We ran PBEsol on randomly placed Hf vacancies in HfSi (Pnma) (6.2 per 100 lattice sites, or 12% of the Hf sites) and found that its d_min(Hf–Hf) is 3.21 Å, its minimum Hf–Si nearest-neighbor distance is 2.62 Å and its d_min(Si–Si) is 2.34 Å.